First-principles data

## the gas-phase reaction SiCl2(PH3) → SiCl2 + PH3
PBE0-D3(BJ) results
length of the Si-P bond to the dissociating ligand before dissociation: 2.457 Å
total bond order to the leaving ligand (Wiberg-Mayer analysis): 0.67
relaxed bond stiffness (inverse compliance) of the bond being cleaved: 51 N/m
Σq_Bader over the atoms of the leaving ligand, reactant state: 0.11 e
vertical electronic dissociation energy (unrelaxed fragments): 72 kJ/mol

## the aqueous cleavage of the Si-C bond of SiF3-CH3 (a cluster model of a low-k organosilicate) by HF, 1 further explicit water, etchant at 1 mol/L, associative path
DLPNO-CCSD(T)/CBS//B3LYP-D4 plus ωB97M-V/SMD solvation results
remark: this method missed its lab check
activation free energy at 25 °C (largest rise from the reactants or any earlier minimum): 157.6 kJ/mol
log10 k (Eyring, per bond, k in s⁻¹, 25 °C, 1 M etchant): -14.8

## gaseous InMe2(CF3), name: dimethyl(trifluoromethyl)indium
B2GP-PLYP-D3(BJ)//ωB97X-D3(BJ) results
remark: not checked against measurements
vertical ionization energy: 9.74 eV
IE_ad: 8.40 eV
EA (vertical): 0.12 eV
AEA: 0.90 eV
vertical detachment energy of the anion: 1.78 eV

## the gas-phase ion-pair formation e⁻ + SiCpMe3 → SiMe3⁺ + Cp⁻ + e⁻
B2GP-PLYP-D3(BJ)//ωB97X-D3(BJ) results
remark: not checked against measurements
0 K thermochemical limit for the reaction: 7.58 eV

## C-alloyed polar Pca2₁ HfO2 with C on 3.12% of cation sites, zero pressure, one Hf31CO64 SQS
DFT-LDA results
remark: not checked against measurements
K_VRH: 228 GPa
modulus of rigidity (Hill average): 112 GPa

## N loss from adsorbed MoNCl to give MoCl* and N* on β-Mo2N(001) with Mo/N termination
optB88-vdW//rev-vdW-DF2 results
remark: the same calculation in rev-vdW-DF2 missed its lab check; the surface itself rearranges
activation barrier relative to the adsorbed reactant: 0.87 eV

## MoP (molybdenum phosphide) (#187), isolated 0.65 nm thick (11-20) slab, 4 monolayers
PBEsol on rescaled r2SCAN geometries results
remark: this method missed its lab check on elements' work functions
WF: 4.61 eV

## bond breaking in a free LuCl molecule to give neutral Lu and Cl atoms
CCSD(T)//ωB97X-D3(BJ) results
remark: not checked against measurements; includes a large, rough spin-orbit shift; an atom's spin-orbit lowering may be too small
bond dissociation energy D_0: 5.65 eV

## low-density amorphous InGaZnO4 (4.75 g/cm³), O atom (bonded to 2 Ga and 1 Zn; to 1 In, 2 Ga and 1 Zn without the defect; 2.33 Å from the defect) at interstitial H (charge -1; as a hydroxyl; nearest metals Zn at 2.6 Å, Zn at 2.6 Å, In at 2.7 Å, Ga at 2.8 Å and Ga at 3.1 Å)
LAK on r2SCAN geometries results
remark: such values missed their lab check; a learned potential made the glass; metals trap two of the electrons, and in HSE06 such forms are almost never as stable as charge +1; the sign means little, as η is near 1
¹⁷O quadrupole coupling constant (C_Q): -4.00 MHz

## oxygen vacancy after NH addition in the near-interface region of an all-amorphous SiO2-on-InGaZnO4 stack (model #2), 5.7 Å from interface 1 on the amorphous SiO2 side
HSE06 hybrid DFT results
remark: one site in one model; shallow levels aren't counted
most stable charge state over the full EF range of the a-InGaZnO4 bandgap: 0.00 e

## gas-phase dissociation AsH2(NEt2) → AsH(NEt2) + H
PBE0-D3(BJ)//ωB97X-D3(BJ) results
remark: not checked against measurements
bond dissociation energy D_0: 2.69 eV

## the gas-phase dissociation BCl2(dmp) → BCl2 + dmp, dmp: 3-dimethylaminopropyl
r2SCAN-D4//ωB97X-D3(BJ) results
remark: not checked against measurements
bond dissociation energy D_0: 4.93 eV

## cyclo[CH2CH2CHCHCH] adsorbed on Mo(110)
optB88-vdW//rev-vdW-DF2 results
remark: the same calculation in rev-vdW-DF2 missed its lab check
formation energy w.r.t. CH4(g) + H2(g): 3.51 eV

## Zr self-adatom on Zr(0001)
r2SCAN+rVV10 results
remark: this method missed its lab check on barriers; the slab's magnetism may be an artefact
lowest-barrier direction's hop activation energy: 0.078 eV

## w-AlN, C_N-Ti_Al pair, lowest-energy configuration for each charge state
HSE06 hybrid DFT results
remark: not checked against measurements
hydrostatic strain-induced shift in formation energy for charge state q = 0 at ΔV/V = -1.5%: 116 meV
hydrostatic strain-induced shift in formation energy for charge state q = 0 at ΔV/V = +1.5%: -112 meV
formation energy at -2% (001) biaxial strain relative to the unstrained crystal, q = 0: 360 meV
formation energy at +2% (001) biaxial strain relative to the unstrained crystal, q = 0: -351 meV
change in defect formation energy at -1% strain under uniaxial stress along [100] for charge state 0, most favorable orientation: 62 meV
change in defect formation energy at +1% strain under uniaxial stress along [100] for charge state 0, most favorable orientation: -64 meV

## Hf0.5Zr0.5O2 (polar orthorhombic, Pca2_1) co-doped with La on 6.25% and Ga on 6.25% of cation sites, with charge-compensating vacancies on 3.12% of the O sublattice, zero pressure, one Hf14Zr14La2Ga2O62 SQS
r2SCAN+rVV10 results
mean La charge state from Bader partitioning, positive for electron loss: 2.14 e
mean Hf charge state from Bader partitioning, positive for electron loss: 2.72 e
mean Zr charge state from Bader partitioning, positive for electron loss: 2.68 e
mean Ga charge state from Bader partitioning, positive for electron loss: 1.99 e
mean O charge state from Bader partitioning, positive for electron loss: -1.35 e

## scission of a ring bond in cyclo[CCCH2CHCCCHCH2]*, yielding CCHCH2CCCH2CHC*, on Rh(211)
harmonic transition-state theory on optB88-vdW//rev-vdW-DF2 results
remark: the same calculation in rev-vdW-DF2 missed its lab check on barriers
log10 kf(200 °C) in s⁻¹: 3.6
log10 kf(300 °C) in s⁻¹: 5.4
log10 kf(400 °C) in s⁻¹: 6.6
log10 kr (s⁻¹) for the reverse reaction at 300 °C: 1.8

## cubic Y2O3 (Ia-3), Si on Y's site next to a vacancy of O, in its lowest form at each charge
HSE06 hybrid DFT results
remark: not checked against measurements
formation energy relative to the unstrained crystal at -1.5% hydrostatic volume strain, charge +3, Fermi energy at the valence band edge: -128 meV
formation energy relative to the unstrained crystal at +1.5% hydrostatic volume strain, charge +3, Fermi energy at the valence band edge: 101 meV
strain-induced change in formation energy of the defect in charge state +3 with the Fermi level at the valence band maximum, most favourable orientation, (001) biaxial strain of -2%: -156 meV
strain-induced change in formation energy of the defect in charge state +3 with the Fermi level at the valence band maximum, most favourable orientation, (001) biaxial strain of +2%: 219 meV
E_form(ε = -1%) − E_form(ε = 0), uniaxial σ ∥ [110], q = +3, EF = EV, lowest-energy orientation: -89 meV
E_form(ε = +1%) − E_form(ε = 0), uniaxial σ ∥ [110], q = +3, EF = EV, lowest-energy orientation: -11 meV

## bare (100) face of TiN, inhibitor layer of butylphosphonic acid (bound by BuPO3H2 → PC4H10O3* + ½ H2), 1.78 nm² periodic slab, molecular surface concentration 0.6 nm⁻²
r2SCAN+rVV10 results
remark: its electronic state is in doubt
surface work function: 2.83 eV

## ligand exchange [Pb(H2O)6]²⁺ + C6H4O2²⁻ ⇄ [Pb(C6H4O2)(H2O)2]⁰ + 4 H2O in aqueous medium, ligand, in any protonation state: catecholate
ωB97M-V/SMD//B3LYP-D4 with 12 explicit outer waters results
remark: this method missed its lab check; the method's mean absolute error on like measurements is 1.8 log units
lg K for complex formation at 25 °C: 15.9
standard Gibbs energy of reaction (ΔrG°) at 25 °C: -90.9 kJ/mol

## zb-Al0.83Sc0.17N:Y with Y on 16.7% of cation sites, zero pressure, one Al32Sc8Y8N48 SQS
r2SCAN+rVV10 results
unit-cell volume per cation site: 24.22 Å3

## fcc Al(111) roughened by a compact island of about half a monolayer of its own atoms, periodic surface cell of 111 Å²
LAK + Boltzmann transport results
remark: the same calculation in r2SCAN missed its lab check
1 - p (0 for a specular surface): 0.947
Δρ·d per surface, thick-film limit: 9.16 μΩ cm nm

## NH2- and NH-covered beta-phase Si3N4(0001) (6.0 and 6.0 per nm², respectively), Si atom (in ClH3NSi; bonded to H, N and Cl, and to N of the surface) of the adsorbed product of the step N-SiHCl2* + NH3 → N-SiHCl(NH2)* + HCl (earlier: SiHCl3 binds at N-H and loses Cl as HCl), at a coverage of 0.67/nm²
r2SCAN ΔSCF on r2SCAN+rVV10 geometries results
remark: its lab check passed, but had no case like this; the product may have lower forms
Si 2p3/2 core ionization energy (relative to the vacuum level of the surface with no adsorbate, calibrated using one experimental peak): 106.10 eV
Si 2p3/2 relative binding energy (substrate line set to zero): 1.43 eV
initial-state contribution to the Si 2p3/2 core-level shift relative to the substrate peak: 0.89 eV
core-hole screening contribution to the Si 2p3/2 BE shift relative to the substrate signal: 0.54 eV

## polar orthorhombic (Pca21) ZrO2 with Gd on 12.5% of the cation sites and compensating vacancies on 3.12% of the O sites, (111) film at +2% biaxial strain, one quasi-random Zr28Gd4O62 cell
r2SCAN+rVV10 results
remark: the polar phase is strongly distorted; a more distorted form of the stress-free polar phase is lower
mean Gd charge state from Bader partitioning, positive for electron loss: 2.22 e
mean Zr charge state from Bader partitioning, positive for electron loss: 2.68 e
mean O charge state from Bader partitioning, positive for electron loss: -1.35 e

## fluorinated wurtzite ZnO(0001), with 5.6 bridging F per nm², etch step *ZnF2 + *O + HF(g) + H2O(g) → *ZnF2-F + *O-H + H2O(g) (HF splitting its H-F bond over ZnF2 and O, with H2O as the proton's relay), 1.08 nm² slab cell
r2SCAN+rVV10 results
remark: not checked against measurements; the polar slab has an unscreened field
ΔEco-ads of the two molecules prior to reaction (negative means binding): -2.18 eV
best-site net reaction energy including product desorption, relative to the separated reactants: -1.03 eV

## wurtzite Al0.67Sc0.33N with Gd on 16.7% of the cation sites, stress-free, one quasi-random Al24Sc16Gd8N48 cell
r2SCAN+rVV10 results
remark: this method missed its lab check
electronic dielectric constant in the basal plane: 5.53
εzz^∞ (z ∥ c): 5.70

## bare Ru(0001) surface, butyl(dimethylamino)dimethylsilane adsorbed, in-plane cell area 1.01 nm²
optB88-vdW//r2SCAN+rVV10 results
remark: not checked against measurements; crowded by its periodic images
energy change on adsorption of the intact molecule (negative if bound): -1.52 eV

## the gas-phase reaction W(NtBu)2(NMe2)2 + H2O → W(NtBu)2(NMe2)(OH) + HNMe2
transition-state theory on r2SCAN-D4//PBE0-D3(BJ) results
remark: not checked against measurements; the barrier from the reactants' complex may be much higher
log10 of the pseudo-first-order rate coefficient (s⁻¹) at 200 °C under 100 Pa of the co-reactant: -0.3
log10 of the pseudo-first-order rate coefficient (s⁻¹) at 300 °C under 100 Pa of the co-reactant: 0.0
log10 of the pseudo-first-order rate coefficient (s⁻¹) at 400 °C under 100 Pa of the co-reactant: 0.2

## diamond(111) with each topmost C atom bonded to one H atom, band of the bend of CH bonded to three C (mixed with the motion of the slab's own bonds; 8 modes per cell) at the reacting site before the step C-H* + SiMe3(NMe2) → C-SiMe3* + HNMe2, 0.9 nm² per periodic cell
r2SCAN+rVV10 results
remark: not checked against measurements
IR band intensity per simulation cell (electric field along the surface normal): 0.0 km/mol

## In–O bond rupture by aqueous HF attack on indium silicate modeled as the [In(OH)3–OSi(OH)3]⁻ cluster, 3 extra explicit H2O, [etchant] = 1 M, incoming ligand coordinates to the metal first
ωB97M-V/SMD//B3LYP-D4 results
remark: this method missed its lab check; includes the metal's uptake of water; the metal may hold too few waters; forms with a further bridge, which can be much lower, were left out
electronic energy of the reactant complex relative to the isolated reactants: -108.1 kJ/mol
TS1 electronic energy relative to the free reactants (In-F bond forms): -78.3 kJ/mol
electronic energy of INT1 (scissile bond intact, new group other than water bound to the metal) relative to the isolated reactants: -119.5 kJ/mol
electronic energy change from the isolated reactants to transition state 2 (2 transfers of hydrogen): -67.7 kJ/mol
electronic energy of the second intermediate (bond intact, new non-water ligand on the metal) relative to separated reactants: -91.5 kJ/mol
electronic energy change from the separated reactants to transition state 3 (In-O bond dissociation): -78.9 kJ/mol

## gaseous VOCl2⁻, triplet, anion of: dichlorooxovanadium
ωB97X-D3(BJ) results
Hirshfeld charge on V: 0.24 e
Hirshfeld charge on O: -0.46 e
partial charge per Cl atom (Hirshfeld): -0.39 e
Hirshfeld Nα − Nβ for the V atom: 2.02
Hirshfeld Nα − Nβ for the O atom: -0.11
Hirshfeld spin population per Cl atom: 0.04

## YZnGa intermetallic (#194), r2SCAN-relaxed structure
HSE06 hybrid DFT results
Sharvin conductance per unit area through the (0001) plane: 0.239 ×10¹⁵ S/m²
Sharvin conductance per unit area through the (10-10) plane: 0.362 ×10¹⁵ S/m²
Sharvin conductance per unit area through the (11-20) plane: 0.373 ×10¹⁵ S/m²
Sharvin conductance per unit area through the (10-11) plane: 0.365 ×10¹⁵ S/m²